Simulation summary

Experimentally, unstrained Bi (R-3m) has a smallest direct gap of 0.01 eV (0 K, L-point gap of a semimetal, indirect band overlap).
Task: estimate the mBEEF result for Bi-I (biaxial ε∥ = -0.8%, (11-20) plane).
Answer: calculated band gap 0.00 eV

Task: estimate the HISS+SOC result for YInSc2Te2 in P4mm (biaxial ε∥ = +0.8%, (001) plane).
Answer: calculated band gap 0.00 eV

Q: What does HSE06 give for Y2In3Al3 in Pmmm?
A: The calculated band gap is 0.00 eV.

Q: What does PBEsol give for Nb3Cu in Cmmm (on the lattice of Nb3Pd)?
A: The calculated band gap is 0.00 eV.